hybrid DFT (HSE06) predicts that a pair made of a carbon self-interstitial and substitutional aluminum on the silicon site in 4H-SiC (4H polytype, charge 0, spin 1/2, on the quasi-cubic site of Si, about Cs symmetry, nucleus: C with 3 Si at 1.85 to 1.86 Å and 1 Al at 1.94 Å, 2.84 Å from the atom with the most spin, mean of 2 alike) has a ¹³C hyperfine A-tensor eigenvalue closest to zero of 10.7 MHz, a ¹³C hyperfine tensor eigenvalue with the second-largest absolute value of 10.8 MHz, a largest-magnitude principal component of the carbon-13 HFC tensor of 14.7 MHz and a part of the ¹³C hyperfine constant a_iso due to core-electron spin polarization of -0.67 MHz.